Calculated properties

## CsBaVS$_{4}$ (space group #62)
r2SCAN+rVV10 results
average QTAIM charge of Cs: 0.83 e
average QTAIM charge of Ba: 1.52 e
average QTAIM charge of V: 1.59 e
average QTAIM charge of S: -0.98 e

## Tl3CeCl7 (space group Cm)
r2SCAN+rVV10 results
volume per atom: 29.5 Å^3/atom

## Ca4GeI4 (space group C2/m)
r2SCAN+rVV10 shifted to the HSE06 gap results
n (λ = 589 nm, E at 3° to c): 2.87
n$_{b}$(589 nm): 2.94
refractive index (589 nm, nearly ⊥ bc plane): 2.94

## RbPaOSe$_{2}$ (space group #11)
r2SCAN+rVV10 results
volume per atom: 29.4 Å^3/atom

## MgRuSb (space group Pnma)
r2SCAN meta-GGA results
average QTAIM charge of Mg: 1.60 e
average QTAIM charge of Ru: -1.04 e
average QTAIM charge of Sb: -0.56 e

## Y$_{2}$Zn$_{16}$In (space group #160)
r2SCAN meta-GGA results
elastic modulus c$_{11}$: 173 GPa
elastic modulus c$_{12}$: 54.0 GPa
elastic modulus c$_{13}$: 48.4 GPa
elastic modulus c$_{33}$: 187 GPa
elastic modulus c$_{44}$: 60.9 GPa
elastic modulus c$_{14}$: -1.5 GPa

## Na$_{2}$CaNiF$_{6}$ (space group #14)
r2SCAN+U results
μ_0M_s: 0.18 T

## Ba$_{2}$Pd$_{3}$AuGa$_{4}$ (space group #115)
r2SCAN meta-GGA results
principal EFG component V$_{zz}$ at the Ba site: 1.15 ×10²¹ V/m²
barium electric field gradient (EFG) asymmetry parameter: 0.74
absolute value of eQV_zz/h at the barium nucleus: 6.58 MHz
highest-frequency Ba NQR line: 3.57 MHz

## ordered Cs$_{0.375}$Rb$_{0.5}$K$_{0.125}$Cl (space group #166)
r2SCAN+rVV10 results
average QTAIM charge of Cs: 0.84 e
average QTAIM charge of Rb: 0.85 e
average QTAIM charge of K: 0.87 e
average QTAIM charge of Cl: -0.85 e

## Ag$_{3}$PS$_{3}$ (space group #15)
r2SCAN meta-GGA results
m$_{e}$* (DOS): 1.1 m_e
N$_{C}$ (300 K): 2.8e+19 per cm³
gap to the next-higher conduction band: 0.16 eV
effective mass (holes): 1.3 m_e
density of states effective mass of holes: 1.9 m_e
effective density of states in the valence band at 300 K: 6.6e+19 per cm³

## Ca$_{4}$Au$_{3}$Al (space group #25)
r2SCAN meta-GGA results
optical dielectric constant (real part, 633 nm): -8.5
imaginary part of the relative permittivity at 633 nm: 8.5

## FePd$_{6}$Cu$_{5}$ (space group #65)
r2SCAN meta-GGA results
μ_0M_s: 0.32 T
spin polarization at the Fermi level: -38 %